orthorhombic Y₂AuSn (#38) | r2SCAN meta-GGA | mass density 7.87 g cm⁻³ | energy above the convex hull of competing phases 17 meV/atom | cohesion energy 4.64 eV/atom | DOS(EF) 0.35 per eV per atom